the aqueous equilibrium [YCl(H2O)7]²⁺ ⇌ [YCl(OH)(H2O)6]⁺ + H⁺ was studied in ωB97M-V/SMD//B3LYP-D4 with no outer waters and a literature proton hydration energy (remark: this method missed its lab check; the method's mean absolute error on like measurements is 4.1 log units), where its pKa at 25 °C equals 7.2 and its standard Gibbs energy of reaction at 25 °C equals 41.0 kJ/mol. the reaction [Ir(OH)4(H2O)2]⁻(aq) ⇌ [Ir(OH)5(H2O)]²⁻(aq) + H⁺(aq) was studied in ωB97M-V/SMD//B3LYP-D4 with 12 explicit outer waters (remark: this method missed its lab check; the method's mean absolute error on like measurements is 1.6 log units), where its pKa at 25 °C equals 11.0 and its standard Gibbs energy of reaction at 25 °C equals 62.6 kJ/mol. [Sn(C2H3N3)(H2O)3]²⁺(aq) ⇌ [Sn(C2H3N3)(OH)(H2O)2]⁺(aq) + H⁺(aq) (ligand, in any protonation state: 1,2,4-triazole) was studied in ωB97M-V/SMD//B3LYP-D4 with 12 explicit outer waters (remark: this method missed its lab check; the method's mean absolute error on like measurements is 1.6 log units), where its pKa at 25 °C equals 3.0 and its standard Gibbs energy of reaction at 25 °C equals 17.3 kJ/mol. the aqueous-phase conversion of [Co(C3H3O4)(H2O)5]⁺ to [Co(C3H2O4)(H2O)4] with release of H2O and H⁺ (ligand, in any protonation state: malonate) was studied in ωB97M-V/C-PCM//B3LYP-D4 with no outer waters and a literature proton hydration energy (remark: the same calculation in ωB97M-V/SMD missed its lab check), where its pKa at 25 °C equals 3.0. the loss of H⁺ and H2O from the neutral complex [SnCl2(H2O)2] to form [SnCl2(OH)]⁻ in water was studied in PBE0-D3(BJ)/SMD//B3LYP-D4 with no outer waters and a literature proton hydration energy (remark: the same calculation in ωB97M-V/SMD missed its lab check; the method's mean absolute error on like measurements is 4.1 log units), where its pKa at 25 °C equals 4.6. the acid dissociation [VOF2(OH)(H2O)2] ⇌ [VO2F2]⁻ + H⁺ + 2 H2O in water was studied in ωB97M-V/SMD//B3LYP-D4 with 12 explicit outer waters plus a DLPNO-CCSD(T) correction found without them (remark: the same calculation in ωB97M-V/SMD missed its lab check; the method's mean absolute error on like measurements is 1.9 log units; a species may have a lower form; a large T1 diagnostic), where its pKa at 25 °C equals -0.6. Within r²SCAN-D4/SMD//B3LYP-D4 with no outer waters and a literature proton hydration energy, the aqueous-phase conversion of [FeF(H2O)5]⁺ to [FeF(OH)(H2O)4] with release of H⁺ (remark: the same calculation in ωB97M-V/SMD missed its lab check; the method's mean absolute error on like measurements is 4.0 log units) is found to have a pKa at 25 °C of 10.5. Within ωB97M-V/C-PCM//B3LYP-D4 with no outer waters and a literature proton hydration energy, the aqueous equilibrium [Pt(OH)2(H2O)4]²⁺ ⇌ [Pt(OH)3(H2O)3]⁺ + H⁺ (remark: the same calculation in ωB97M-V/SMD missed its lab check) is found to have a pKa at 25 °C of -15.3.